First-principles data

We ran r2SCAN + SOC on Ni₂RhCu₆ (P-6m2) and found that its anisotropy constant K is 0.43 MJ/m³ and its magnetocrystalline energy is 0.094 meV per magnetic atom.
When Co₅Ni (P-62m) is calculated with r2SCAN + SOC, the anisotropy constant K is -0.47 MJ/m³ and the magnetocrystalline energy is -0.031 meV per magnetic atom.
We ran r2SCAN + SOC on ScCrAs2 (R-3m) and found that its anisotropy constant K is -0.0047 MJ/m³ and its magnetocrystalline energy is -0.0022 meV per magnetic atom.
When Ca₂MnNi₄Ge₃ (P-4m2) is calculated with r2SCAN + SOC, the anisotropy constant K is 0.038 MJ/m³ and the magnetocrystalline energy is 0.038 meV per magnetic atom.
When NiPt₉Zn₂ (P4/mmm) is calculated with r2SCAN + SOC, the anisotropy constant K is -1.13 MJ/m³ and the magnetocrystalline energy is -1.2 meV per magnetic atom.
We ran r2SCAN + SOC on CrFeNi₂ (P4/mmm) and found that its anisotropy constant K is -0.092 MJ/m³ and its magnetocrystalline energy is -0.013 meV per magnetic atom.
We ran r2SCAN + SOC on V₅CoIr₄ (P4/mmm) and found that its anisotropy constant K is 1.58 MJ/m³ and its magnetocrystalline energy is 0.33 meV per magnetic atom.